At the MACE-MPA-0 (machine-learned potential) level, trigonal intermetallic RhNi2 (P-3m1, no. 164) shows a bulk elastic modulus of 221 GPa.
At the MACE-MPA-0 (machine-learned potential) level, trigonal magnesium cadmium zinc sulfide MgCdZn2S4 (P3m1, no. 156) shows a bulk elastic modulus of 59 GPa.